{"compound": "Ru(0001) surface with a monolayer of hydrogen adsorbed at fcc hollow sites", "system": "surface Ru atom (bonded to 3 H and 9 Ru, and to N of the adsorbate; 0.1 Å above the adsorbate-free surface's top heavy atom) beside intact adsorbed BuNH2, surface coverage 0.99 nm⁻²", "method": "r²SCAN ΔSCF on r²SCAN+rVV10 geometries", "remark": "its lab check passed, but had no case like this", "core-level Ru 3d5/2 binding energy (from the Fermi level, calibrated to one measured line) [eV]": 279.96, "core-level Ru 3d5/2 binding-energy shift (relative to the substrate's own line) [eV]": -0.04, "initial-state part of the Ru 3d5/2 shift (relative to the substrate's own line) [eV]": 0.05, "final-state (screening) part of the Ru 3d5/2 shift (relative to the substrate's own line) [eV]": -0.09}